Simulation summary

crystal  symmetry  case  method  remark  calculated band gap of the unfaulted crystal [eV]
hexagonal InP (indium(III) phosphide)  P6₃mc  (11-20) PSF, 1/2[1-101] shift, periodic faults 29 Å apart  HSE06 on r2SCAN geometries  not checked against measurements  1.413